Compound	Case	Theory	Remark	Initial-state O 1s core-level binding energy shift relative to the O average in the defect-free film [eV]	Initial-state O 1s core-level binding energy shift relative to the same atom in the defect-free structure [eV]
amorphous In-Ga-Zn oxide (In:Ga:Zn = 4:1:1)	O atom (bonded to 4 In; 3.77 Å from the defect) at an O vacancy (charge +2; the missing O was bonded to 4 In; nearest metals In at 2.3 Å, In at 2.3 Å, In at 2.5 Å, In at 2.6 Å and Ga at 3.7 Å)	r2SCAN	not checked against measurements; a learned potential made the glass; without the cell's charged background, about 0.2 eV higher per unit of positive charge; with the core hole its sign may differ	0.42	0.18